Simulation summary

Formula	Case	Functional	Remark	Quadrupole coupling C_Q of ⁷¹Ga [MHz]	Field-gradient asymmetry η
non-crystalline InGaZnO4	Ga atom (bonded to 4 O; 2.65 Å from the defect) at interstitial H (charge -1; as a hydroxyl; nearest metals Zn at 2.5 Å, Ga at 2.7 Å, Zn at 2.7 Å, In at 2.8 Å and Zn at 2.8 Å)	r²SCAN	such values missed their lab check; a learned potential made the glass; metals trap two of the electrons, and in HSE06 such forms are almost never as stable as charge +1; includes a lasting rearrangement of the glass	-14.4	0.42